Calculated properties

1. (11-20) ordered Ga0.5Al0.5Sb surface (space group #156), thickness t = 11.0 Å: r2SCAN+rVV10 electron affinity χ 3.93 eV
2. (11-20) ordered LiTa0.5Nb0.5O3 surface (space group #148), thickness t = 10.4 Å: PBEsol (remark: doubtful: the cells may differ in a second way, such as a distortion that only some of them made, so their differences needn't come from the stated change) electron affinity χ 3.82 eV
3. GeSb2SeTe3 (space group #160), atomically thin sheet, 1L: PBE (remark: doubtful) electron affinity χ 3.96 eV
4. AlNbO4 (space group Cmmm), (010) surface, 12.9 Å film: revPBE electron affinity χ 5.22 eV
5. (110) BeSnP2 surface (space group #122), thickness t = 9.5 Å: HSE06@PBE electron affinity χ 4.56 eV
6. (11-20) BiInAsSb surface (space group #160), thickness t = 4.1 Å: r2SCAN electron affinity χ 4.15 eV
7. CaCdI4 (space group #10), atomically thin sheet, layer count 2: r2SCAN+rVV10 electron affinity χ 4.01 eV
8. Ga2SeS (space group P-3m1), sheet, 2 layers: vdW-DF-C09 electron affinity χ 3.90 eV
9. (11-20) NaBiSSe surface (space group #160), thickness t = 4.1 Å: AM05 electron affinity χ 2.48 eV
10. (100) In2AlSb3 surface (space group #119), thickness t = 4.6 Å: LDA electron affinity χ 3.87 eV
11. BN (space group #187), atomically thin sheet, layer count 2: LDA (remark: doubtful) electron affinity χ 1.86 eV; vs observed: BN (cubic, F-43m): electron affinity = -0.3 eV
12. akimotoite (MgSiO3) (space group #148), (0001) surface plane, thickness t = 9.1 Å: PBE electron affinity χ 1.10 eV
13. (11-20) ordered Ga0.5Al0.5BN2 surface (space group #156), thickness t = 7.2 Å: PBEsol electron affinity χ 2.95 eV
14. (11-20) CuPt-type In0.5Ga0.5P surface, thickness t = 8.1 Å: PBEsol electron affinity χ 3.92 eV
15. 4H-SnS2, atomically thin sheet, 1L: HSE06@PBE electron affinity χ 4.95 eV; vs observed: SnS2 (P-3m1): electron affinity = 4.16 eV (single crystal, 300 K, slight surface contamination, possible band bending, XPS and IPES)
16. (110) ZB InP surface, thickness t = 4.2 Å: r2SCAN electron affinity χ 3.52 eV; vs observed: electron affinity = 4.38 eV (single crystal, (110) face, photoelectric threshold minus gap)
17. (010) Al3NPSb surface (space group #8), thickness t = 7.3 Å: r2SCAN+D3(BJ) electron affinity χ 3.77 eV
18. orthorhombic tridymite (SiO2) (space group C2221), (110) surface, 13.1 Å film: PBEsol electron affinity χ 4.83 eV; vs observed: SiO2 (amorphous): electron affinity = 0.9 eV (300 K, approximate)
19. ordered Mg0.5Hg0.5I2 (space group #11), atomically thin sheet, layer count 2: MS2 electron affinity χ 4.31 eV
20. Ge2BiSbTe5 (space group Cm), (010) surface, 6.2 Å film: HSE06@PBE (remark: doubtful: differences from other cells or methods may come from unequal k-meshes, smearings or other settings) electron affinity χ 3.69 eV
21. α-SnS (space group Pnma), sheet, 2 layers: HSE06 electron affinity χ 3.14 eV; vs observed: SnS (Pnma): electron affinity = 3.65 eV (single crystal, 300 K, XPS and IPES)
22. ordered Sn0.5Ge0.5S, atomically thin sheet: LDA electron affinity χ 4.08 eV
23. (001) Li4NF surface (space group #88), thickness t = 4.9 Å: PBEsol electron affinity χ 1.71 eV
24. tetragonal SrTiO3 (space group I4/mcm), (100) surface, 5.6 Å film: PBE electron affinity χ 2.34 eV; vs observed: SrTiO3 (perovskite, Pm-3m): electron affinity = 4.1 eV
25. ZnO, (10-10) slab, ≈14 Å thick, Zn → Ni substitution at the outermost Zn sites: r2SCAN electron affinity χ 4.57 eV
26. GeSSe (space group #156), atomically thin sheet, 1L: SCAN (remark: doubtful) electron affinity χ 5.56 eV
27. (11-20) ordered Mg0.5Zn0.5O surface (space group #166), thickness t = 7.5 Å: PBE electron affinity χ 3.84 eV
28. BaSrZnAs2 (space group P3m1), (11-20) surface, 4.4 Å film: PBEsol electron affinity χ 2.78 eV
29. (110) HfSiO4 surface (space group #141), thickness t = 9.4 Å: r2SCAN electron affinity χ 3.34 eV
30. (11-20) Cs2TiCl3Br3 surface (space group #160), thickness t = 11.1 Å: PBEsol electron affinity χ 4.79 eV
31. (11-20) ordered Mg0.5Zn0.5S0.5Se0.5 surface (space group #160), thickness t = 4.0 Å: r2SCAN electron affinity χ 3.02 eV
32. (010) TlSbSn2O6 surface (space group #38), thickness t = 5.8 Å: optB88-vdW electron affinity χ 3.00 eV